Computed values

r²SCAN+rVV10, averaged at 300 K predicts that Sr₄PbSn (P2₁/m, No. 11) has a direction-averaged hole mass of 0.37 m₀.

r²SCAN+U+rVV10, averaged at 300 K gives cubic RbMnCl₃ a direction-averaged hole mass of 2.49 m₀.

r²SCAN, averaged at 300 K predicts that Ga3AsS3 (Amm2) has a direction-averaged hole mass of 1.23 m₀.

r²SCAN+rVV10, averaged at 300 K predicts that MnGeTe₂ (I4₁/amd, No. 141) has a direction-averaged hole mass of 0.23 m₀.

r²SCAN+D4, averaged at 300 K predicts that HgIBr (Pmmn, No. 59) has a direction-averaged hole mass of 1.06 m₀.

r²SCAN, averaged at 300 K predicts that Ag₂PdCl₆ (R-3, No. 148) has a direction-averaged hole mass of 4.081 m₀.

a calculation of effective masses (r²SCAN on HSE06's structure, without spin-orbit coupling) predicts that NaSbO₂ (C2/c, No. 15) has a direction-averaged hole mass of 1.50 m₀, a smallest principal effective mass of holes of 0.78 m₀, a maximum eigenvalue of the hole effective-mass tensor of 2.88 m₀, a hole DOS mass of 2.50 m₀, an energy separation to the next band at the valence band maximum of 1.25 eV and a minimum energy spacing between the highest and second-highest valence bands near the band edge of 0.87 eV.

r²SCAN+rVV10, averaged at 300 K gives GaGeSe (P-3m1, No. 164) a direction-averaged hole mass of 0.45 m₀.

r²SCAN+D4, averaged at 300 K gives AsTeI (P21/m) a direction-averaged hole mass of 0.84 m₀.

r²SCAN+rVV10, averaged at 300 K gives wurtzite InAs (P6₃mc, No. 186) a direction-averaged hole mass of 0.64 m₀. When InAs (zincblende, F-43m) is measured, the hole mass is 0.41 m_e (300 K).

a calculation of effective masses (r²SCAN on HSE06's structure, without spin-orbit coupling) predicts that InSiS (R-3m) has a direction-averaged hole mass of 0.67 m₀, an electron density-of-states effective mass of 0.23 m₀, an electron effective mass in the lightest direction of 0.24 m₀, a heaviest principal electron mass of 0.25 m₀, an interband spacing to the next-higher band at the electron band edge of 1.17 eV and a hole DOS mass of 2.25 m₀.

r²SCAN+rVV10, averaged at 300 K predicts that TlGaS₃ (Cmc2₁, No. 36) has a direction-averaged hole mass of 1.15 m₀.